Simulation summary

r2SCAN+rVV10 run on Gd/Ce co-doped Hf0.5Zr0.5O2 (12.5/6.25 cat.%, antipolar o-phase, Pbca) with 3.12% of its O sites vacant for charge balance, fully relaxed, single Hf13Zr13Gd4Ce2O62 SQS (remark: the antipolar phase is strongly distorted) finished: effective coordination number of Gd = 6.9, mean bond length of Gd = 2.329 Å, effective coordination number of Hf = 6.6, mean bond length of Hf = 2.133 Å, effective coordination number of Zr = 6.6, mean bond length of Zr = 2.145 Å
r2SCAN+rVV10 run on polar orthorhombic (Pca21) ZrO2 with Gd on 3.12% of the cation sites, Ga on 3.12% of the cation sites and compensating vacancies on 1.56% of the O sites, stress-free, one quasi-random Zr30GdGaO63 cell finished: effective coordination number of Gd = 6.8, mean bond length of Gd = 2.295 Å, effective coordination number of Zr = 6.6, mean bond length of Zr = 2.143 Å, effective coordination number of Ga = 4.3, mean bond length of Ga = 1.935 Å
r2SCAN+rVV10 run on tetragonal (P42/nmc) Hf0.5Zr0.5O2 with Gd on 3.12% of the cation sites and F on 1.56% of the anion sites, stress-free, one quasi-random Zr16Hf15GdO63F cell finished: effective coordination number of Gd = 7.6, mean bond length of Gd = 2.306 Å, effective coordination number of Hf = 6.5, mean bond length of Hf = 2.138 Å, effective coordination number of Zr = 6.7, mean bond length of Zr = 2.154 Å
r2SCAN+rVV10 run on Hf0.5Zr0.5O2:Gd (Pca2₁, 6.25% cation-site substitution, 1.56% of O sites vacant for charge balance), (111) epitaxial film, +2% biaxial strain, alloy modeled by one Hf15Zr15Gd2O63 SQS finished: effective coordination number of Gd = 6.4, mean bond length of Gd = 2.312 Å, effective coordination number of Hf = 6.6, mean bond length of Hf = 2.141 Å, effective coordination number of Zr = 6.5, mean bond length of Zr = 2.149 Å